First-principles data

Task: estimate the r2SCAN on r2SCAN+rVV10 geometries result for a surface W atom (bonded to 10 W, and to C of the adsorbate; 0.1 Å above the adsorbate-free surface's top heavy atom; one of 2 alike) beside intact adsorbed CoCp(CO)2 on bare W(110) (coverage 0.88 per nm²) (remark: at best metastable, as a reacted form is lower).
Answer: W Bader charge (ground state) 0.26 e and Bader charge of W with the core hole (hole charge included) -0.32 e